Computed values

At the DFT (LDA) level, a neutral Cu vacancy in triclinic CuAl₇ (P1, #1) (simulation box of 32 atoms) shows a density of states within about 0.4 eV of the Fermi level of 0.361 states/eV per atom.
According to DFT-PBEsol, triclinic Rb₃KThSe₄ (P1, #1) has a volume of 38 Å³ per atom.
According to DFT-PBEsol, a neutral Cl vacancy in tetragonal Na₂H₄AlO₄Cl (P4/nmm, #129) (simulation box of 48 atoms) has a net spin moment of the cell of 1 μB and a largest spin moment on one atom of 0.018 μB.
According to MS1, monoclinic La₈Sb₃As₂S₃ (C2/m, #12) has an energy of formation of -1.7 eV per atom.
According to B3LYP, a neutral W vacancy in WCl4 (C2/m) (40-atom cell) has a net spin moment of the cell of 0.000 μB and a largest spin moment on one atom of 0.466 μB.
At the r²SCAN+SOC level, the (110) surface of tetragonal TaCu₂Al (P4/mmm, #123) (thickness t = 6.1 Å) (remark: doubtful) shows a density of states within about 0.2 eV of the Fermi level of 0.597 states/eV per atom.
According to rev-vdW-DF2, monoclinic PtTa₂S₂Se₄ (C2/m, #12) has a density of states within about 0.2 eV of the Fermi level of 0.173 states/eV per atom.
According to mBEEF, a sheet of AgInP2Se6 (P-31c) (1 layer) (remark: doubtful: it includes the strain energy of another functional's geometry) has an energy of formation of -0.2 eV per atom.
At the DFT-r2SCAN level, a Nb-on-Ge substitution in cubic Mn₂CoGe (F-43m, #216) (sublattice concentration 1/8) shows a lattice constant a of 5.943 Å, a mean distance from the doped site to its 8 nearest neighbours of 2.619 Å and a change in volume per atom of -0.204 %.
At the DFT-PBEsol level, tetragonal WRh₄Pt₄ (I4/mmm, #139) shows an energy of formation of -0.2 eV per atom.
According to DFT-HSE06, monoclinic Pd₂As₃N (P2₁, #4) has a density of states within about 0.4 eV of the Fermi level of 0.192 states/eV per atom.
At the PET-OMat-S (machine-learned potential) level, tetragonal Ti₄HfGe₃ (I4/mcm, #140) shows a shear modulus (Hill average) of 58.45 GPa, a Young's modulus (Hill average) of 152.1 GPa, an elastic constant C11 of 267.1 GPa, an elastic constant C12 of 80.58 GPa, an elastic constant C13 of 61.62 GPa and an elastic constant C33 of 212.6 GPa.
According to DFT-PBEsol, Nb substituting for Zr in HfZrMoZn (P4mm) (1 in 8) has a substitution energy of 0.2 eV.
According to DFT-r2SCAN, a neutral O vacancy (site 4 of 4) in tetragonal Ba₃Fe₂SnO₉ (P4/mmm, #123) (simulation box of 30 atoms) (remark: doubtful: the average over energy may be far from the value at the Fermi level itself, and can even change the other way) has a density of states within about 0.4 eV of the Fermi level of 0.044 states/eV per atom and a spin polarisation near the Fermi level of 19.69 %.
At the r²SCAN+rVV10 level, the (001) surface of monoclinic VSi₂O₆ (C2/c, #15) (thickness t = 10.0 Å) (remark: doubtful: it includes the strain energy of another functional's geometry) shows a surface energy of 1.8 J/m².
At the WC level, a (001) film of BaMgS₂ (slab thickness of about 9 Å, indexed in the ordered cell, Ba atoms nearest the surface replaced with Ca) shows an ionization potential of 4.8 eV.
At the DFT-r2SCAN level, the (111) surface of Cu3Au-type PuPd₃ (thickness t = 7.0 Å) shows a surface energy of 1.7 J/m².
At the DFT-PBEsol level, the (010) surface of monoclinic NaSO₂Br (P2₁/m, #11) (thickness t = 5.5 Å) shows a calculated smallest direct gap of 1.818 eV.
According to DFT-HSE06, monoclinic YSeO₃F (P2₁/c, #14) has a shortest distance between two atoms of 1.674 Å.
According to DFT-r2SCAN, a neutral Pt vacancy in rhombohedral CoPt₂Al₄ (R-3m, #166) (simulation box of 28 atoms) has a mean outward shift of the defect site's first shell of neighbours of -0.036 Å and a largest shift of a host atom of 0.217 Å.
According to HSE03, a sheet of InCl3 has an electron affinity of 3.9 eV.
According to DFT-r2SCAN, the (010) surface of CuTiGe (Pnma) (9.5 Å film) has a surface energy of 1.9 J/m².
According to DFT-HSE06, the (110) surface of orthorhombic CaIrO₃ (Cmcm, #63) (thickness t = 6.0 Å) (remark: doubtful) has a net moment of 0.2 μB per atom.
According to DFT-HSE06, a neutral Y vacancy in Y2Sc2In3N7 (C2/m) (42-atom cell, from the pure elements) (remark: doubtful: it includes the strain energy of another functional's geometry) has a defect formation energy of 9.8 eV.